Computed values

When a neutral As vacancy in Al4P3As (space group Amm2) (32-atom cell, from the pure elements) is calculated with PBEsol+D3 (remark: doubtful: it includes the strain energy of another functional's geometry), the formation energy E_f is 4.01 eV.
We ran DFT (r2SCAN) on neutral B_i in Ni3Si2Sr (space group P6_3/mmc) (36-atom cell, from the pure elements) (remark: doubtful) and found that its formation energy E_f is 1.64 eV.
When neutral Pt_S in Pt2S2Se4Sn (space group C2/m) (27-atom cell, from the pure elements) is calculated with rVV10, the formation energy E_f is 1.28 eV.
When a neutral Ti vacancy (site 1 of 5) in Ti12PtIn3 (space group P4/mmm) (32-atom cell, from the pure elements) is calculated with DFT (PBEsol), the formation energy E_f is 1.24 eV.
When neutral v_Ba in BaHLiO (space group P4/nmm) (32-atom cell, from the pure elements) is calculated with MACE-MPA-0 (machine-learned potential), the formation energy E_f is 2.67 eV.
When a neutral S vacancy (next to 3 Ge) in SnGe6S3Te4 (space group Cm) (28-atom cell, from the pure elements) is calculated with PET-OMAD-S (machine-learned potential), the formation energy E_f is 1.76 eV.
We ran SCAN+rVV10 on neutral Cs_Rb (site 2 of 2) in CsI6Rb2Y (space group R3) (30-atom cell, from the pure elements) (remark: doubtful: it includes the strain energy of another functional's geometry) and found that its formation energy E_f is -0.21 eV.
We ran hybrid DFT (HSE06) on neutral v_Co (site 5 of 6) in Co3Cu2 (space group Cm) (30-atom cell, Cu-rich) (remark: doubtful: it includes the strain energy of another functional's geometry) and found that its formation energy E_f is 0.76 eV.